AlY2LaN in No. 123 | DFT (r2SCAN) | E_form: -0.95 eV per atom
Sr4BiSbO in I4mm | r2SCAN+rVV10 | E_form: -1.79 eV per atom
Rh2CaP2 in No. 164 | DFT (r2SCAN) | E_form: -1.05 eV per atom
Rh2YSi in No. 63 | DFT (r2SCAN) | E_form: -1.10 eV per atom